## Ba3SnSeS3 (R3m)
r2SCAN results
ΔEf: -1.94 eV atom⁻¹

## Ir19Al17Si25 (Imm2)
r2SCAN results
ΔEf: -0.65 eV atom⁻¹

## Cu2Th3S7 (P21/c)
r2SCAN results
total magnetic moment per atom: 0.00 μ_B/atom

## YZr2O5Cl (P21/c)
r2SCAN+rVV10 results
total magnetic moment per atom: 0.00 μ_B/atom